Simulation summary

At the r2SCAN meta-GGA level, monoclinic TlPaTiO5 [C2/c] shows an energy above the convex hull of 37 meV/atom, a cohesive energy per atom of 6.47 eV/atom, a crystal density of 6.75 g/cm^3 and an energy of formation including the spin-orbit interaction of -3.048 eV/atom.
According to r2SCAN meta-GGA, tetragonal CsInO2 [I-42d] has an energy above the convex hull of 2 meV/atom, a cohesive energy per atom of 3.87 eV/atom and a crystal density of 5.52 g/cm^3.